DFT results

InGa2P2Sb (Imm2), (010) facet, 4.1 Å thick film | HSE06 | theoretical E_gap: 1.21 eV
PdF5 (C2/c), neutral native F interstitial, supercell of 36 atoms | r2SCAN+D3(BJ) | N(E) within ~0.4 eV of EF: 0.715 states/eV per atom
Hf3ZrP4 (P3m1), neutral vacant Zr site, supercell of 32 atoms | PBEsol | N(E) within ~0.4 eV of EF: 0.333 states/eV per atom
PdAuSb2, thin (10-10)-oriented layer, about 15 Å thick, with bismuth in place of the outermost antimony | r2SCAN | N(E) within ~0.2 eV of EF: 0.439 states/eV per atom
LiSbS (P2_1/m) | LDA (remark: doubtful: it includes the strain energy of another functional's geometry) | E_form: -0.78 eV atom⁻¹
Ta3VB4 (Cm) | RPA@r2SCAN | enthalpy of mixing ΔH_mix from the Cmcm end members TaB and VB: 30.11 meV atom⁻¹
CaTl3 (Pm-3m), (111) surface, 5.5 Å film | LDA | theoretical E_gap: 0.00 eV; vs expt.: bulk CaTl3 (Pm-3m): band gap 0 eV (a metal, no gap)
Mg2AgInS4 (Fmm2) | HSE06 | median optical excitation energy: 7.606 eV